DFT results

* Sr₃Sn₄Bi intermetallic (space group I4/mcm, #140): DFT-r2SCAN 400–700 nm absorption cross section per volume of a sphere in water in the small-particle limit 16 μm²/μm³, 700–1350 nm absorption cross section per volume of a sphere in water in the small-particle limit 4.2 μm²/μm³
* SnSbTe₂ (space group P4/mmm, #123): r2SCAN+rVV10 400–700 nm absorption cross section per volume of a sphere in water in the small-particle limit 9.7 μm²/μm³, 700–1350 nm absorption cross section per volume of a sphere in water in the small-particle limit 1.9 μm²/μm³
* rubidium protactinium oxide (Rb₂PaO₄) (space group I4/mmm, #139): DFT-r2SCAN 400–700 nm absorption cross section per volume of a sphere in water in the small-particle limit 7.8 μm²/μm³, 700–1350 nm absorption cross section per volume of a sphere in water in the small-particle limit 2.1 μm²/μm³
* Nb₂PtGa intermetallic (space group P4/mmm, #123): DFT-r2SCAN 400–700 nm absorption cross section per volume of a sphere in water in the small-particle limit 16 μm²/μm³, 700–1350 nm absorption cross section per volume of a sphere in water in the small-particle limit 3.8 μm²/μm³
* BaSrCu₂ intermetallic (space group P6̄m2, #187): r2SCAN+rVV10 400–700 nm absorption cross section per volume of a sphere in water in the small-particle limit 39 μm²/μm³, 700–1350 nm absorption cross section per volume of a sphere in water in the small-particle limit 7.0 μm²/μm³
* Pd8SiBi2 (space group C2/m): DFT-r2SCAN 400–700 nm absorption cross section per volume of a sphere in water in the small-particle limit 20 μm²/μm³, 700–1350 nm absorption cross section per volume of a sphere in water in the small-particle limit 5.2 μm²/μm³
* yttrium palladium germanide (Y₃Pd₂₀Ge₆) (space group Fm3̄m, #225): DFT-r2SCAN 400–700 nm absorption cross section per volume of a sphere in water in the small-particle limit 19 μm²/μm³, 700–1350 nm absorption cross section per volume of a sphere in water in the small-particle limit 5.0 μm²/μm³
* HfRhIrSn intermetallic (space group I4̄m2, #119): DFT-r2SCAN 400–700 nm absorption cross section per volume of a sphere in water in the small-particle limit 9.3 μm²/μm³, 700–1350 nm absorption cross section per volume of a sphere in water in the small-particle limit 2.9 μm²/μm³
* yttrium gallium carbide (Y₃GaC₃) (space group Pmma, #51): DFT-r2SCAN 400–700 nm absorption cross section per volume of a sphere in water in the small-particle limit 20 μm²/μm³, 700–1350 nm absorption cross section per volume of a sphere in water in the small-particle limit 9.5 μm²/μm³
* calcium molybdenum selenide (CaMo₆Se₈) (space group R3̄, #148): DFT-r2SCAN 400–700 nm absorption cross section per volume of a sphere in water in the small-particle limit 6.4 μm²/μm³, 700–1350 nm absorption cross section per volume of a sphere in water in the small-particle limit 2.0 μm²/μm³
* scandium magnesium nitride (Sc₆Mg₂N) (space group Fm3̄m, #225): DFT-r2SCAN 400–700 nm absorption cross section per volume of a sphere in water in the small-particle limit 26 μm²/μm³, 700–1350 nm absorption cross section per volume of a sphere in water in the small-particle limit 6.0 μm²/μm³
* CaNi₂Sn₂ intermetallic (space group C2/m, #12): DFT-r2SCAN 400–700 nm absorption cross section per volume of a sphere in water in the small-particle limit 23 μm²/μm³, 700–1350 nm absorption cross section per volume of a sphere in water in the small-particle limit 6.7 μm²/μm³
* Y2PdZn5 (space group Cmcm): DFT-r2SCAN 400–700 nm absorption cross section per volume of a sphere in water in the small-particle limit 26 μm²/μm³, 700–1350 nm absorption cross section per volume of a sphere in water in the small-particle limit 3.2 μm²/μm³
* TiMo5 (space group C2/m): DFT-r2SCAN 400–700 nm absorption cross section per volume of a sphere in water in the small-particle limit 9.8 μm²/μm³, 700–1350 nm absorption cross section per volume of a sphere in water in the small-particle limit 3.5 μm²/μm³
* Sc₂Zr₂Zn intermetallic (space group I4/mmm, #139): DFT-r2SCAN 400–700 nm absorption cross section per volume of a sphere in water in the small-particle limit 18 μm²/μm³, 700–1350 nm absorption cross section per volume of a sphere in water in the small-particle limit 5.2 μm²/μm³
* K6Au2HgO (space group C2/m): DFT-r2SCAN 400–700 nm absorption cross section per volume of a sphere in water in the small-particle limit 18 μm²/μm³, 700–1350 nm absorption cross section per volume of a sphere in water in the small-particle limit 17 μm²/μm³
* BaAu₁₀In intermetallic (space group Pmmm, #47): DFT-r2SCAN 400–700 nm absorption cross section per volume of a sphere in water in the small-particle limit 24 μm²/μm³, 700–1350 nm absorption cross section per volume of a sphere in water in the small-particle limit 4.8 μm²/μm³
* Pd₄Pt₃Cu₂ intermetallic (space group C2/m, #12): DFT-r2SCAN 400–700 nm absorption cross section per volume of a sphere in water in the small-particle limit 15 μm²/μm³, 700–1350 nm absorption cross section per volume of a sphere in water in the small-particle limit 3.1 μm²/μm³
* VCrMnIr intermetallic (space group F4̄3m, #216): DFT-r2SCAN 400–700 nm absorption cross section per volume of a sphere in water in the small-particle limit 8.3 μm²/μm³, 700–1350 nm absorption cross section per volume of a sphere in water in the small-particle limit 3.2 μm²/μm³
* CuZnSeS (space group R3m, #160): DFT-r2SCAN 400–700 nm absorption cross section per volume of a sphere in water in the small-particle limit 8.6 μm²/μm³, 700–1350 nm absorption cross section per volume of a sphere in water in the small-particle limit 38 μm²/μm³
* Ca₅Pd₂Ag intermetallic (space group I4/mcm, #140): DFT-r2SCAN 400–700 nm absorption cross section per volume of a sphere in water in the small-particle limit 41 μm²/μm³, 700–1350 nm absorption cross section per volume of a sphere in water in the small-particle limit 6.3 μm²/μm³
* lanthanum yttrium hafnium arsenide (La₂YHfAs₄) (space group P2/m, #10): r2SCAN+rVV10 400–700 nm absorption cross section per volume of a sphere in water in the small-particle limit 11 μm²/μm³, 700–1350 nm absorption cross section per volume of a sphere in water in the small-particle limit 5.5 μm²/μm³
* Y3Se2S2 (space group C2/m): r2SCAN+rVV10 400–700 nm absorption cross section per volume of a sphere in water in the small-particle limit 3.2 μm²/μm³, 700–1350 nm absorption cross section per volume of a sphere in water in the small-particle limit 21 μm²/μm³
* Zn₃Al₅ intermetallic (space group P4/mmm, #123): DFT-r2SCAN 400–700 nm absorption cross section per volume of a sphere in water in the small-particle limit 3.6 μm²/μm³, 700–1350 nm absorption cross section per volume of a sphere in water in the small-particle limit 0.95 μm²/μm³
* magnesium silicide (Mg₃Si₂) (space group P4₃2₁2, #96): DFT-r2SCAN 400–700 nm absorption cross section per volume of a sphere in water in the small-particle limit 9.5 μm²/μm³, 700–1350 nm absorption cross section per volume of a sphere in water in the small-particle limit 3.2 μm²/μm³
* Hf2Ta2C3 (space group C2/m): DFT-r2SCAN 400–700 nm absorption cross section per volume of a sphere in water in the small-particle limit 15 μm²/μm³, 700–1350 nm absorption cross section per volume of a sphere in water in the small-particle limit 5.8 μm²/μm³
* Fe₆RhIr intermetallic (space group P4/mmm, #123): DFT-r2SCAN 400–700 nm absorption cross section per volume of a sphere in water in the small-particle limit 13 μm²/μm³, 700–1350 nm absorption cross section per volume of a sphere in water in the small-particle limit 5.1 μm²/μm³
* calcium zinc antimonide (Ca₃Zn₂Sb₄) (space group C2/m, #12): r2SCAN+rVV10 400–700 nm absorption cross section per volume of a sphere in water in the small-particle limit 11 μm²/μm³, 700–1350 nm absorption cross section per volume of a sphere in water in the small-particle limit 4.8 μm²/μm³
* CuAu₄ intermetallic (space group I4/mmm, #139): DFT-r2SCAN 400–700 nm absorption cross section per volume of a sphere in water in the small-particle limit 32 μm²/μm³, 700–1350 nm absorption cross section per volume of a sphere in water in the small-particle limit 0.98 μm²/μm³
* orthorhombic Ni₄B₃: DFT-r2SCAN 400–700 nm absorption cross section per volume of a sphere in water in the small-particle limit 16 μm²/μm³, 700–1350 nm absorption cross section per volume of a sphere in water in the small-particle limit 3.9 μm²/μm³
* CuSn intermetallic (space group Cmcm, #63): DFT-r2SCAN 400–700 nm absorption cross section per volume of a sphere in water in the small-particle limit 11 μm²/μm³, 700–1350 nm absorption cross section per volume of a sphere in water in the small-particle limit 2.3 μm²/μm³
* HfZrSi2 (space group P21/m): DFT-r2SCAN 400–700 nm absorption cross section per volume of a sphere in water in the small-particle limit 14 μm²/μm³, 700–1350 nm absorption cross section per volume of a sphere in water in the small-particle limit 4.9 μm²/μm³